{"formula": "In diffusion along the Σ3(112)[1-10] symmetric tilt GB in bcc Mo", "xc": "RPBE", "remark": "the same calculation in r2SCAN missed its lab check", "segregation energy referenced to the solute's lowest-energy site in bulk Mo (negative values favor segregation) [eV]": -0.21}